Simulation summary

At the rev-vdW-DF2//r2SCAN+rVV10 level, an inhibitor layer of 1-hexene (bound by BuCHCH2 → C6H11* + ½ H2) on clean Ru(0001) surface (supercell area of 1.57 nm²) (remark: r2SCAN+rVV10 missed its lab check on layers' densities and losses; the full layer's count is a toss-up) shows a differential adsorption reaction energy per molecule, 3.8 → 4.4 molecules/nm² (negative = exothermic) of -1.07 eV and a differential adsorption reaction energy per molecule, 4.4 → 5.1 molecules/nm² (negative = exothermic) of -0.08 eV.
At the BEEF-vdW on rev-vdW-DF2 geometries level, an ordered monolayer of the thiol C11H24S (R-SH → RS* + H*, R = undecyl, H* on a surface anion) on clean (-111) surface of monoclinic ZrO2 (remark: not checked against measurements; a small difference, which magnifies errors; at one density or more, protons moved, so the layer isn't quite the equation's product) shows a differential reaction energy per molecule from 2.25 to 4.51 molecules/nm² (negative = favorable) of -0.8 eV.
At the optB88-vdW//r2SCAN+rVV10 level, an inhibitor layer of (dimethylamino)trimethylsilane (bound by SiMe3(NMe2) + H* → SiC3H9* + C2H7N) on amorphous TiO2 with 4.1 OH per nm² (1.46 nm² cell) (remark: r2SCAN+rVV10 missed its lab check on layers' densities and losses; one patch of a glass that a learned potential made) shows a differential adsorption reaction energy per molecule, 0 → 0.7 molecules/nm² (negative = exothermic) of -1.32 eV, a differential adsorption reaction energy per molecule, 0.7 → 1.4 molecules/nm² (negative = exothermic) of -1.02 eV, a differential adsorption reaction energy per molecule, 1.4 → 2 molecules/nm² (negative = exothermic) of -1.19 eV, a differential adsorption reaction energy per molecule, 2 → 2.7 molecules/nm² (negative = exothermic) of -1.00 eV and a differential adsorption reaction energy per molecule, 2.7 → 3.4 molecules/nm² (negative = exothermic) of -1.09 eV.
According to rev-vdW-DF2, an ordered monolayer of the phosphonic acid C6H6F9O3P (R-PO(OH)2 → RPO3H* + ½ H2, R = 1H,1H,2H,2H-perfluorohexyl) on bare W(110) surface (remark: not checked against measurements; a small difference, which magnifies errors) has a differential reaction energy per molecule from 2.36 to 2.83 molecules/nm² (negative = favorable) of -3.1 eV and a differential reaction energy per molecule from 2.83 to 3.54 molecules/nm² (negative = favorable) of -3.3 eV.
At the ωB97M-V//r2SCAN+rVV10 level, an inhibitor layer of isopropanol (bound by iPrOH + OH* → C3H7O* + H2O) on amorphous HfO2 with 6.7 OH per nm² (1.19 nm² cell) (remark: r2SCAN+rVV10 missed its lab check on layers' densities and losses; one patch of a glass that a learned potential made; the full layer is unfavourable at 200 °C and 100 Pa) shows a differential adsorption reaction energy per molecule, 4.2 → 5 molecules/nm² (negative = exothermic) of 0.22 eV and a differential adsorption reaction energy per molecule, 5 → 5.9 molecules/nm² (negative = exothermic) of 1.19 eV.
At the rev-vdW-DF2//r2SCAN+rVV10 level, an inhibitor layer of butyltrihydroxysilane (bound by Si(nBu)(OH)3 + OH* → SiC4H11O3* + H2O) on amorphous Al2O3 film surface with an areal OH density of 7.2/nm² (supercell area of 1.11 nm²) (remark: r2SCAN+rVV10 missed its lab check on layers' densities and losses; one patch of a glass that a learned potential made; sensitive to the site; the slab has a lower form) shows a differential adsorption reaction energy per molecule, 0 → 0.9 molecules/nm² (negative = exothermic) of -1.31 eV, a differential adsorption reaction energy per molecule, 0.9 → 1.8 molecules/nm² (negative = exothermic) of -0.91 eV, a differential adsorption reaction energy per molecule, 1.8 → 2.7 molecules/nm² (negative = exothermic) of -0.93 eV, a differential adsorption reaction energy per molecule, 2.7 → 3.6 molecules/nm² (negative = exothermic) of -0.89 eV and a differential adsorption reaction energy per molecule, 3.6 → 4.5 molecules/nm² (negative = exothermic) of 0.15 eV.
According to HSE06-D3(BJ)//r2SCAN+rVV10, an inhibitor layer of (dimethylamino)trimethylsilane (bound by SiMe3(NMe2) + H* → SiC3H9* + C2H7N) on Cu2O(100) with 5.6 bridging OH per nm² (a model of copper's native oxide) (1.43 nm² cell) (remark: r2SCAN+rVV10 missed its lab check on layers' densities and losses) has a differential adsorption reaction energy per molecule, 0 → 0.7 molecules/nm² (negative = exothermic) of -1.21 eV, a differential adsorption reaction energy per molecule, 0.7 → 1.4 molecules/nm² (negative = exothermic) of -1.24 eV, a differential adsorption reaction energy per molecule, 1.4 → 2.1 molecules/nm² (negative = exothermic) of -1.04 eV, a differential adsorption reaction energy per molecule, 2.1 → 2.8 molecules/nm² (negative = exothermic) of -0.96 eV and a differential adsorption reaction energy per molecule, 2.8 → 3.5 molecules/nm² (negative = exothermic) of 0.90 eV.
At the rev-vdW-DF2//r2SCAN+rVV10 level, an inhibitor layer of (dimethylamino)trimethylsilane (bound by SiMe3(NMe2) → SiC5H14N* + ½ H2) on bare NiSi(010), in the setting Pnma, whose b is the shortest axis (1.13 nm² cell) (remark: r2SCAN+rVV10 missed its lab check on layers' densities and losses; another form might fill its gaps; the full layer is bonded otherwise than a lone molecule; the slab has a lower form) shows a differential adsorption reaction energy per molecule, 0 → 0.9 molecules/nm² (negative = exothermic) of -1.48 eV and a differential adsorption reaction energy per molecule, 0.9 → 1.8 molecules/nm² (negative = exothermic) of -0.22 eV.
At the ωB97M-V//r2SCAN+rVV10 level, an inhibitor layer of pyrrole (bound by pyrrole → C4H4N* + H*, opening a bond of the surface) on amorphous Si3N4 with 4.3 NH2 and 4.3 NH per nm² (1.16 nm² cell) (remark: r2SCAN+rVV10 missed its lab check on layers' densities and losses; one patch of a glass that a learned potential made; sensitive to the site; the slab has a lower form; this layer may not form) shows a differential adsorption reaction energy per molecule, 0 → 0.9 molecules/nm² (negative = exothermic) of -2.02 eV.
At the BEEF-vdW on rev-vdW-DF2 geometries level, an ordered monolayer of the thiol C6H6S (R-SH → RS* + ½ H2, R = phenyl) on bare Pt(111) surface (remark: not checked against measurements; a small difference, which magnifies errors) shows a differential reaction energy per molecule from 3.75 to 4.28 molecules/nm² (negative = favorable) of 0.1 eV and a differential reaction energy per molecule from 4.28 to 5.00 molecules/nm² (negative = favorable) of 0.2 eV.
At the r2SCAN+rVV10 on rev-vdW-DF2 geometries level, an ordered monolayer of the thiol C2H6S (R-SH → RS* + ½ H2, R = ethyl) on bare Cu(100) surface (remark: not checked against measurements; without the metal adatoms that real thiolates bind; a small difference, which magnifies errors) shows a differential reaction energy per molecule from 3.94 to 4.51 molecules/nm² (negative = favorable) of -1.3 eV and a differential reaction energy per molecule from 4.51 to 5.26 molecules/nm² (negative = favorable) of -1.9 eV.
According to r2SCAN+rVV10 on rev-vdW-DF2 geometries, an ordered monolayer of the phosphonic acid C8H19O3P (R-PO(OH)2 → RPO3* + H2, R = octyl) on bare Mo(110) surface (remark: not checked against measurements; a small difference, which magnifies errors) has a differential reaction energy per molecule from 3.58 to 4.09 molecules/nm² (negative = favorable) of -3.2 eV and a differential reaction energy per molecule from 4.09 to 4.77 molecules/nm² (negative = favorable) of -3.7 eV.
According to rev-vdW-DF2//r2SCAN+rVV10, an inhibitor layer of pyrrole (bound by pyrrole + OH* → C4H4N* + H2O) on amorphous SiO2 film surface with an areal OH density of 4.1/nm² (supercell area of 1.45 nm²) (remark: r2SCAN+rVV10 missed its lab check on layers' densities and losses; one patch of a glass that a learned potential made; the slab has a lower form; this layer may not form) has a differential adsorption reaction energy per molecule, 0 → 0.7 molecules/nm² (negative = exothermic) of 0.31 eV, a differential adsorption reaction energy per molecule, 0.7 → 1.4 molecules/nm² (negative = exothermic) of 0.39 eV and a differential adsorption reaction energy per molecule, 1.4 → 2.1 molecules/nm² (negative = exothermic) of 0.59 eV.
According to rev-vdW-DF2, an ordered monolayer of the carboxylic acid C11H5F17O2 (R-COOH → RCOO* + ½ H2, R = 1H,1H,2H,2H-perfluorodecyl) on clean TiN(100) surface (remark: not checked against measurements; a small difference, which magnifies errors) has a differential reaction energy per molecule from 2.80 to 3.20 molecules/nm² (negative = favorable) of -3.1 eV and a differential reaction energy per molecule from 3.20 to 3.74 molecules/nm² (negative = favorable) of -2.4 eV.
According to optB88-vdW on rev-vdW-DF2 geometries, an ordered monolayer of the amine C12H27N (R-NH2 → RNH2*, R = dodecyl) on bare Co(0001) surface (remark: not checked against measurements; a small difference, which magnifies errors) has a differential reaction energy per molecule from 3.81 to 4.76 molecules/nm² (negative = favorable) of -2.0 eV and a differential reaction energy per molecule from 4.76 to 5.44 molecules/nm² (negative = favorable) of -1.7 eV.
According to HSE06-D3(BJ)//r2SCAN+rVV10, an inhibitor layer of aniline (bound by aniline + OH* → C6H6N* + H2O) on hydroxylated hexagonal La2O3(0001) (10.0 OH/nm²) (supercell area of 1.20 nm²) (remark: r2SCAN+rVV10 missed its lab check on layers' densities and losses; sensitive to the site; the full layer is unfavourable at 200 °C and 100 Pa; the slab has a lower form) has a differential adsorption reaction energy per molecule, 2.5 → 3.3 molecules/nm² (negative = exothermic) of 0.49 eV and a differential adsorption reaction energy per molecule, 3.3 → 4.2 molecules/nm² (negative = exothermic) of 1.01 eV.
According to rev-vdW-DF2, an ordered monolayer of the thiol C6H5F9S (R-SH → RS* + H*, R = 1H,1H,2H,2H-perfluorohexyl, H* on a surface anion) on clean (001) surface of monoclinic WO3 (remark: not checked against measurements; a small difference, which magnifies errors; at one density or more, protons moved, so the layer isn't quite the equation's product) has a differential reaction energy per molecule from 1.84 to 3.69 molecules/nm² (negative = favorable) of -1.4 eV.